Calculated properties

compound  symmetry  system  method  remark  result
TaNbAsP  Imm2, #44  -1.5% biaxial strain in the (010) plane  DFT (PBEsol)  -  electronic DOS in a window of about ±0.2 eV centered on the Fermi energy 0.159 states/eV per atom; average Fermi velocity 3.673 10⁵ m/s; E_strained − E_unstrained 6.645 meV per atom; average in-plane normal stress (+ tensile, − compressive) -4.248 GPa
TaIrCo2  P4/mmm  +1.12% shear strain between [110] and [001]  r2SCAN meta-GGA  -  electronic DOS in a window of about ±0.2 eV centered on the Fermi energy 0.632 states/eV per atom; average Fermi velocity 3.402 10⁵ m/s; E_strained − E_unstrained 1.007 meV per atom; tangential stress 2.252 GPa
Cd3Zn5  Pmm2, #25  at 3 GPa  AM05  -  electronic DOS in a window of about ±0.2 eV centered on the Fermi energy 0.251 states/eV per atom
HfZn2Al  P4/mmm, #123  on the lattice of HfZn2Ga  DFT-LDA  -  electronic DOS in a window of about ±0.2 eV centered on the Fermi energy 0.280 states/eV per atom; average Fermi velocity 6.984 10⁵ m/s
PtCoO2  R-3m  -  DFT (PBEsol)  doubtful  electronic DOS in a window of about ±0.2 eV centered on the Fermi energy 0.193 states/eV per atom; average Fermi velocity 5.873 10⁵ m/s; free-carrier plasma energy in the c direction 0.225 eV; ρλ figure of merit for c-axis transport 5406 10⁻¹⁶ Ω m²
CoNiAl2  P4/mmm, #123  +3% shear strain between [100] and [001]  PW91  -  electronic DOS in a window of about ±0.2 eV centered on the Fermi energy 0.458 states/eV per atom; average Fermi velocity 4.879 10⁵ m/s; spin polarization near E_F 20.22 %; largest local spin magnetic moment μ_spin 0.530 μ_B
B11 TiAg  P4/nmm  -  r2SCAN meta-GGA  -  electronic DOS in a window of about ±0.2 eV centered on the Fermi energy 0.397 states/eV per atom; average Fermi velocity 4.577 10⁵ m/s
TiBiFe2O6  R3, #146  at 6 GPa  DFT (PBEsol)  not the ground state  electronic DOS in a window of about ±0.2 eV centered on the Fermi energy 0.584 states/eV per atom; spin polarization near E_F -90.90 %; largest local spin magnetic moment μ_spin 3.483 μ_B
Fe6CoPt  Amm2, #38  -  DFT (PBE)  -  electronic DOS in a window of about ±0.2 eV centered on the Fermi energy 0.628 states/eV per atom; spin polarization near E_F -40.27 %; largest local spin magnetic moment μ_spin 2.700 μ_B
TiMoN2  P-3m1  at 15 GPa  revPBE  -  electronic DOS in a window of about ±0.2 eV centered on the Fermi energy 0.251 states/eV per atom
PdS  P63mc, #186  -  r2SCAN meta-GGA  -  electronic DOS in a window of about ±0.2 eV centered on the Fermi energy 0.849 states/eV per atom; average Fermi velocity 4.372 10⁵ m/s; G_Hill 6.88 GPa; Hill-averaged Young's modulus 20.12 GPa; relative energy E_rel (reference: P42/m structure) 333.0 meV per atom; Poisson's ratio ν_H in the Hill approximation 0.462
VPtSe4  P2/m, #10  -  DFT-LDA  -  electronic DOS in a window of about ±0.2 eV centered on the Fermi energy 0.516 states/eV per atom; spin polarization near E_F 62.18 %; largest local spin magnetic moment μ_spin 1.167 μ_B
HfTi3VN5  Cm, #8  +2% biaxial strain in the (100) plane  DFT (PBE)  -  electronic DOS in a window of about ±0.2 eV centered on the Fermi energy 0.408 states/eV per atom; E_strained − E_unstrained 12.12 meV per atom; average in-plane normal stress (+ tensile, − compressive) 9.789 GPa
IrCuAl3  P3m1, #156  -  DFT (PBEsol)  -  electronic DOS in a window of about ±0.2 eV centered on the Fermi energy 0.199 states/eV per atom; direction-averaged Drude plasma frequency 5.103 eV; ω_p (basal plane) 5.561 eV; free-carrier plasma energy in the c direction 4.033 eV; orientation-averaged ρλ product 16.63 10⁻¹⁶ Ω m²; ρ_0λ within the basal plane 13.89 10⁻¹⁶ Ω m²
TiTaW2Mo4  R-3m, #166  +0.5% biaxial strain in the (0001) plane  DFT (PBEsol)  -  electronic DOS in a window of about ±0.2 eV centered on the Fermi energy 0.618 states/eV per atom; E_strained − E_unstrained 0.852 meV per atom; average in-plane normal stress (+ tensile, − compressive) 1.848 GPa
In2PSb  R3m  at 4 GPa  DFT (PBEsol)  doubtful  electronic DOS in a window of about ±0.2 eV centered on the Fermi energy 0.036 states/eV per atom